First-principles data

antipolar o-ZrO2 (Pbca) with 3.12% Zn cation substitution compensated by 1.56% vacancies on the O sublattice, clamped to the polar phase's (111) plane at +2% biaxial strain, in its own lowest orientation, one quasi-random Zr31ZnO63 cell; DFT-r2SCAN (remark: not checked against measurements); shortest lattice parameter of the pseudocubic cell: 5.101 Å; intermediate pseudocubic lattice parameter: 5.142 Å; longest pseudocubic lattice parameter: 5.320 Å
Hf0.5Zr0.5O2 + 12.5 at.% Y + 6.25 at.% Mo (cation basis), orthorhombic Pbca, antipolar, stress-free, one quasi-random Hf13Zr13Y4Mo2O64 cell; DFT-PBEsol (remark: not checked against measurements); shortest lattice parameter of the pseudocubic cell: 5.040 Å; intermediate pseudocubic lattice parameter: 5.086 Å; longest pseudocubic lattice parameter: 5.253 Å
HfO2:Sc (Pca2₁, 12.5% cation-site substitution, 3.12% of O sites vacant for charge balance), clamped to the polar phase's (001) plane at +2% biaxial strain, in its own lowest orientation, one quasi-random Hf28Sc4O62 cell; r²SCAN+rVV10 (remark: not checked against measurements); shortest lattice parameter of the pseudocubic cell: 4.969 Å; intermediate pseudocubic lattice parameter: 5.130 Å; longest pseudocubic lattice parameter: 5.309 Å
Pr-doped monoclinic Hf0.5Zr0.5O2 (P21/c) with Pr on 12.5% of cation sites and charge-compensating vacancies on 3.12% of O sites, stress-free, one quasi-random Hf14Zr14Pr4O62 cell; r²SCAN+rVV10 (remark: not checked against measurements); shortest lattice parameter of the pseudocubic cell: 5.181 Å; intermediate pseudocubic lattice parameter: 5.249 Å; longest pseudocubic lattice parameter: 5.326 Å
Gd-doped monoclinic Hf0.75Zr0.25O2 (P21/c) with Gd on 12.5% of cation sites and charge-compensating vacancies on 3.12% of O sites, stress-free, one quasi-random Hf21Zr7Gd4O62 cell; DFT-HSE06 (remark: not checked against measurements); shortest lattice parameter of the pseudocubic cell: 5.185 Å; intermediate pseudocubic lattice parameter: 5.215 Å; longest pseudocubic lattice parameter: 5.340 Å
Lu-doped monoclinic HfO2 (P21/c) with Lu on 6.25% of cation sites and charge-compensating vacancies on 1.56% of O sites, clamped to the polar phase's (001) plane at +2% biaxial strain, in its own lowest orientation, one quasi-random Hf30Lu2O63 cell; r²SCAN+rVV10 (remark: not checked against measurements); shortest lattice parameter of the pseudocubic cell: 5.128 Å; intermediate pseudocubic lattice parameter: 5.130 Å; longest pseudocubic lattice parameter: 5.343 Å
antipolar o-Hf0.5Zr0.5O2 (Pbca) with 6.25% Er cation substitution compensated by 1.56% vacancies on the O sublattice, clamped to the polar phase's (111) plane at 0% biaxial strain, in its own lowest orientation, one quasi-random Hf15Zr15Er2O63 cell; r²SCAN+rVV10 (remark: not checked against measurements); shortest lattice parameter of the pseudocubic cell: 5.032 Å; intermediate pseudocubic lattice parameter: 5.095 Å; longest pseudocubic lattice parameter: 5.251 Å
polar orthorhombic (Pca21) HfO2 with La on 6.25% of the cation sites and Nb on 6.25% of the cation sites, clamped to the polar phase's (001) plane at +2% biaxial strain, in its own lowest orientation, one quasi-random Hf28La2Nb2O64 cell; DFT-PBEsol (remark: not checked against measurements); shortest lattice parameter of the pseudocubic cell: 4.996 Å; intermediate pseudocubic lattice parameter: 5.158 Å; longest pseudocubic lattice parameter: 5.357 Å
antipolar orthorhombic (Pbca) HfO2 with Gd on 6.25% of the cation sites and compensating vacancies on 1.56% of the O sites, clamped to the polar phase's (111) plane at -3% biaxial strain, in its own lowest orientation, one quasi-random Hf30Gd2O63 cell; DFT (LDA) (remark: not checked against measurements); shortest lattice parameter of the pseudocubic cell: 4.937 Å; intermediate pseudocubic lattice parameter: 4.979 Å; longest pseudocubic lattice parameter: 5.122 Å
antipolar orthorhombic (Pbca) HfO2 where Ca occupies 3.12% of the cation sites and the O sublattice has 1.56% compensating and 3.12% uncompensated vacancies, stress-free, one quasi-random Hf31CaO61 cell; DFT-PBEsol (remark: not checked against measurements); shortest lattice parameter of the pseudocubic cell: 4.990 Å; intermediate pseudocubic lattice parameter: 5.047 Å; longest pseudocubic lattice parameter: 5.218 Å
antipolar orthorhombic (Pbca) ZrO2 with Ba on 6.25% of the cation sites and compensating vacancies on 3.12% of the O sites, clamped to the polar phase's (111) plane at +2% biaxial strain, in its own lowest orientation, one quasi-random Zr30Ba2O62 cell; DFT-r2SCAN (remark: not checked against measurements); shortest lattice parameter of the pseudocubic cell: 5.092 Å; intermediate pseudocubic lattice parameter: 5.208 Å; longest pseudocubic lattice parameter: 5.364 Å
polar orthorhombic (Pca21) ZrO2 with uncompensated vacancies on 1.56% of the O sites, clamped to the polar phase's (001) plane at +2% biaxial strain, in its own lowest orientation, Zr32O63 cell; DFT-PBEsol (remark: not checked against measurements); shortest lattice parameter of the pseudocubic cell: 4.983 Å; intermediate pseudocubic lattice parameter: 5.152 Å; longest pseudocubic lattice parameter: 5.360 Å
tetragonal (P42/nmc) Hf0.25Zr0.75O2 with Ga on 6.25% of the cation sites and compensating vacancies on 1.56% of the O sites, stress-free, one quasi-random Zr23Hf7Ga2O63 cell; DFT-r2SCAN (remark: not checked against measurements); shortest lattice parameter of the pseudocubic cell: 5.074 Å; intermediate pseudocubic lattice parameter: 5.074 Å; longest pseudocubic lattice parameter: 5.214 Å
antipolar orthorhombic Pbca Hf0.5Zr0.5O2, clamped to the polar phase's (011) plane at 0% biaxial strain, in its own lowest orientation, one quasi-random Hf16Zr16O64 cell; DFT-r2SCAN (remark: not checked against measurements); shortest lattice parameter of the pseudocubic cell: 5.024 Å; intermediate pseudocubic lattice parameter: 5.081 Å; longest pseudocubic lattice parameter: 5.267 Å
Hf0.5Zr0.5O2:Al (Pca2₁, 12.5% cation-site substitution, 3.12% of O sites vacant for charge balance), clamped to the polar phase's (001) plane at 0% biaxial strain, in its own lowest orientation, one quasi-random Hf14Zr14Al4O62 cell; DFT-PBEsol (remark: not checked against measurements; the best-oriented polar phase is strongly distorted); shortest lattice parameter of the pseudocubic cell: 4.995 Å; intermediate pseudocubic lattice parameter: 5.027 Å; longest pseudocubic lattice parameter: 5.218 Å
HfO2:Y (Pca2₁, 6.25% cation-site substitution, 1.56% of O sites vacant for charge balance), clamped to the polar phase's (111) plane at +1% biaxial strain, in its own lowest orientation, one quasi-random Hf30Y2O63 cell; DFT-PBEsol (remark: not checked against measurements); shortest lattice parameter of the pseudocubic cell: 5.054 Å; intermediate pseudocubic lattice parameter: 5.091 Å; longest pseudocubic lattice parameter: 5.259 Å
antipolar orthorhombic (Pbca) HfO2 where Mg occupies 3.12% of the cation sites and the O sublattice has 1.56% compensating and 1.56% uncompensated vacancies, stress-free, one quasi-random Hf31MgO62 cell; DFT (LDA) (remark: not checked against measurements); shortest lattice parameter of the pseudocubic cell: 4.944 Å; intermediate pseudocubic lattice parameter: 5.004 Å; longest pseudocubic lattice parameter: 5.164 Å
HfO2 + 6.25 at.% Ba + 12.5 at.% Ta (cation basis), orthorhombic Pbca, antipolar, stress-free, one quasi-random Hf26Ta4Ba2O64 cell; r²SCAN+rVV10 (remark: not checked against measurements); shortest lattice parameter of the pseudocubic cell: 5.026 Å; intermediate pseudocubic lattice parameter: 5.083 Å; longest pseudocubic lattice parameter: 5.254 Å
Hf0.5Zr0.5O2 in the tetragonal P42/nmc structure with Al replacing 6.25% of the cations and Cl replacing 3.12% of the anions, stress-free, one quasi-random Hf15Zr15Al2O62Cl2 cell; DFT-r2SCAN (remark: not checked against measurements); shortest lattice parameter of the pseudocubic cell: 5.101 Å; intermediate pseudocubic lattice parameter: 5.102 Å; longest pseudocubic lattice parameter: 5.279 Å
t-Hf0.25Zr0.75O2:La (P42/nmc) with 6.25% La on the cation sublattice and 1.56% charge-compensating V_O on the O sublattice, stress-free, one quasi-random Zr23Hf7La2O63 cell; r²SCAN+rVV10 (remark: not checked against measurements); shortest lattice parameter of the pseudocubic cell: 5.115 Å; intermediate pseudocubic lattice parameter: 5.116 Å; longest pseudocubic lattice parameter: 5.216 Å
ZrO2 + 3.12 at.% Ge + 3.12 at.% Ti (cation basis), orthorhombic Pbca, antipolar, stress-free, one quasi-random Zr30GeTiO64 cell; r²SCAN+rVV10 (remark: not checked against measurements); shortest lattice parameter of the pseudocubic cell: 5.018 Å; intermediate pseudocubic lattice parameter: 5.067 Å; longest pseudocubic lattice parameter: 5.235 Å
ZrO2:Lu (Pca2₁, 6.25% cation-site substitution, 1.56% of O sites vacant for charge balance), clamped to the polar phase's (111) plane at 0% biaxial strain, in its own lowest orientation, one quasi-random Zr30Lu2O63 cell; DFT-r2SCAN (remark: not checked against measurements); shortest lattice parameter of the pseudocubic cell: 5.082 Å; intermediate pseudocubic lattice parameter: 5.126 Å; longest pseudocubic lattice parameter: 5.285 Å
monoclinic (P21/c) Hf0.5Zr0.5O2 with Y on 9.38% of the cation sites and V on 9.38% of the cation sites, stress-free, one quasi-random Hf13Zr13Y3V3O64 cell; DFT-HSE06 (remark: not checked against measurements); shortest lattice parameter of the pseudocubic cell: 5.134 Å; intermediate pseudocubic lattice parameter: 5.157 Å; longest pseudocubic lattice parameter: 5.372 Å
antipolar orthorhombic (Pbca) Hf0.5Zr0.5O2 with Sc on 6.25% of the cation sites and W on 3.12% of the cation sites, stress-free, one quasi-random Zr15Hf14Sc2WO64 cell; DFT (LDA) (remark: not checked against measurements); shortest lattice parameter of the pseudocubic cell: 4.958 Å; intermediate pseudocubic lattice parameter: 5.009 Å; longest pseudocubic lattice parameter: 5.184 Å